DFT results

Zn2Cr3AlSe8 (R-3m), neutral Zn-on-Cr antisite, 28-atom cell
functional: DFT-PBEsol
remark: doubtful: the moment doesn't fit the electron count, so bands are partly filled on this k-mesh
net spin magnetisation per cell: 14.14 μ_B
maximum local spin moment: 2.859 μ_B

beta-magnesium molybdate, Na-on-Mg substitution (site 1 of 2), substituted fraction x = 1/8
functional: DFT (r2SCAN)
net spin magnetisation per cell: 1 μ_B
maximum local spin moment: 0.383 μ_B

cubic BaFeO3 (Pm-3m), Ta substituting for Ba, 1 in 8
functional: AM05
remark: doubtful
net spin magnetisation per cell: 27.37 μ_B

copper titanium oxide (Cu2Ti3O8) (No. 12), neutral Ti vacancy (site 2 of 2), supercell size: 26 atoms
functional: r2SCAN+D3(BJ)
remark: not the ground state
net spin magnetisation per cell: 4 μ_B
maximum local spin moment: 0.924 μ_B

Ti3InN (Pm-3m), Rh substituting for Ti, 1 in 24
functional: r2SCAN+rVV10
remark: doubtful: the moment doesn't fit the electron count, so bands are partly filled on this k-mesh
net spin magnetisation per cell: 2.844 μ_B
maximum local spin moment: 0.503 μ_B

ScF3 (Pm-3m), Sn substituting for Sc, 1 in 8
functional: DFT (r2SCAN)
net spin magnetisation per cell: 1 μ_B
maximum local spin moment: 0.285 μ_B

zirconium tin sulfide (ZrSn2S6) (No. 162), As-on-S substitution, substituted fraction x = 1/18
functional: rVV10
remark: doubtful
net spin magnetisation per cell: 0.333 μ_B
maximum local spin moment: 0.121 μ_B

thortveitite (scandium disilicate) (No. 12), Nb-on-Si substitution, substituted fraction x = 1/8
functional: DFT (r2SCAN)
net spin magnetisation per cell: 1 μ_B
maximum local spin moment: 0.415 μ_B

metacinnabar (mercury sulfide), Ag-on-Hg substitution, substituted fraction x = 1/27
functional: PBE0
remark: doubtful: the run may have ended in a false, metastable or unconverged electronic or spin state
net spin magnetisation per cell: 3 μ_B
maximum local spin moment: 0.142 μ_B

lithium lanthanum ruthenium oxide (LiLa2RuO6) (No. 12), Re-on-Ru substitution, substituted fraction x = 1/4
functional: DFT-PBEsol
remark: not the ground state
net spin magnetisation per cell: 7 μ_B
maximum local spin moment: 1.346 μ_B

In2Si2O7 (C2/m), W substituting for Si, 1 in 6
functional: DFT-PBEsol
remark: doubtful: the moment doesn't fit the electron count, so bands are partly filled on this k-mesh
net spin magnetisation per cell: 1.333 μ_B
maximum local spin moment: 0.457 μ_B

SnBr2 (P63/m), neutral Br interstitial, 36-atom cell
functional: DFT (r2SCAN)
net spin magnetisation per cell: 1 μ_B
maximum local spin moment: 0.219 μ_B